Simulation summary

Within B3LYP-D4/C-PCM with 12 explicit outer waters, the aqueous [Ge(OH)5]⁻ ion (triangular bipyramid, multiplicity 1) is found to have a mean bond length from Ge to hydroxide of 1.854 Å, a mean number of hydrogen bonds donated to the outer waters of 4.3 and a mean number of hydrogen bonds accepted from the outer waters of 6.3.

the electron-induced heterolytic cleavage WF5 → WF4⁺ + F⁻ in the gas phase was studied in ωB97M-V//ωB97X-D3(BJ) (remark: not checked against measurements), where its thermochemical threshold energy at 0 K equals 10.32 eV.

An ordered alloy with S substituting for 1 of 8 N atoms in aluminum nitride AlN [No. 186] (wurtzite, charge-neutral Al8N7S supercell, space group P3m1, uniaxial tension along [0001], other stress components relaxed) was studied in r2SCAN (remark: run without spin, though a magnetic state lies lower at the highest stress), where its transverse strain (along [2-1-10], at 1% tensile strain) equals -0.2 %, its transverse strain (along [2-1-10], at 2.5% tensile strain) equals -0.5 %, its transverse strain (along [2-1-10], at 5% tensile strain) equals -0.8 %, its transverse strain (along [2-1-10], at 7.5% tensile strain) equals -1.1 %, its transverse strain (along [2-1-10], at 10% tensile strain) equals -1.3 % and its transverse strain (along [2-1-10], at 11.8% tensile strain) equals -1.4 %.

Within ωB97M-V/SMD//B3LYP-D4, Si–N bond cleavage by aqueous HF2⁻ in the silicon nitride cluster model Si(NH2)2F-NHSiH3 (4 extra explicit H2O, [etchant] = 1 M, associative pathway) (remark: this method missed its lab check) is found to have a Gibbs energy of the third intermediate relative to the separated reactants (adduct, 25 °C) of -11.6 kJ/mol, a Gibbs energy of the fourth transition state relative to the separated reactants (H transfer, 25 °C) of 2.7 kJ/mol, a Gibbs energy of the fourth intermediate relative to the separated reactants (adduct, 25 °C) of -2.1 kJ/mol, a Gibbs energy of the fifth transition state relative to the separated reactants (H transfer, 25 °C) of 15.7 kJ/mol, a Gibbs energy of the fifth intermediate relative to the separated reactants (adduct, 25 °C) of 9.0 kJ/mol and a Gibbs energy of the sixth transition state relative to the separated reactants (Si-N breaks, 25 °C) of 11.8 kJ/mol.

gaseous AlH2Ph (name: dihydrido(phenyl)aluminium) was studied in binary-encounter-Bethe (BEB) theory on Hartree-Fock orbitals with an ωB97M-V threshold (remark: not checked against measurements), where its total electron-impact ionization cross section at 10 eV equals 0.270 Å², its total electron-impact ionization cross section at 12 eV equals 1.12 Å², its total electron-impact ionization cross section at 15 eV equals 3.03 Å², its total electron-impact ionization cross section at 20 eV equals 6.64 Å², its total electron-impact ionization cross section at 30 eV equals 11.7 Å² and its total electron-impact ionization cross section at 50 eV equals 15.6 Å².

A Cl atom (bonded to Si of the surface) of reacted SiMe2Cl2 (split into C2H6ClSi (on Si) and Cl (on Si)) on pristine p(2×2)-reconstructed Si(100) with buckled dimers (adsorbed at an areal density of 0.85/nm²) was studied in HSE06 ΔSCF on r²SCAN+rVV10 geometries (remark: not checked against measurements; other products may be lower), where its core-level Cl 2p3/2 binding-energy shift (relative to Cl bonded to Si in gaseous SiMe2Cl2) equals -1.76 eV.

Within LAK on r²SCAN geometries, an O atom (bonded to 1 In and 3 Zn; 3.71 Å from the defect) at an O vacancy holding one H (charge +1; as H on metal; the missing O was bonded to 1 In and 3 Zn; nearest metals Zn at 1.8 Å, In at 2.1 Å, Zn at 2.3 Å, Zn at 2.5 Å and Zn at 3.6 Å) in a-InGaZnO (In:Ga:Zn = 1:1:2) (remark: such values missed their lab check; a learned potential made the glass) is found to have a quadrupole coupling C_Q of ¹⁷O of 2.75 MHz.

Within HSE06, C in an interstitial position in fluorite CeO2 (remark: r2SCAN misplaces the host's 4f levels; a lower state may be missing; the host's gap may be too narrow; this method missed its lab check) is found to have a transition level above valence band (+4/+3) of 2.63 eV and a transition level below conduction band (+4/+3) of 1.00 eV.